Compound & Functional & Remark & Thermochemical threshold energy at 0 K [eV] \\
\hline
the gas-phase dissociative electron attachment e⁻ + Mg(NHMe)(NEtMe) → Mg(NEtMe)⁻ + NHMe & ωB97M-V//ωB97X-D3(BJ) & not checked against measurements & 2.09 \\
the gas-phase dissociative ionization e⁻ + YCl2(NHtBu) → YCl(NHtBu) + Cl⁺ + 2 e⁻ & CCSD(T)//ωB97X-D3(BJ) & not checked against measurements & 18.28 \\
the gas-phase dissociative electron attachment e⁻ + YCp2(SiH3) → YCp(SiH3) + Cp⁻ & r²SCAN-D4//ωB97X-D3(BJ) & not checked against measurements & 2.83 \\
gas-phase ion-pair formation e⁻ + SiF3(SMe) → SiF3⁻ + SMe⁺ (rearranged) + e⁻ & r²SCAN-D4//ωB97X-D3(BJ) & not checked against measurements & 9.64 \\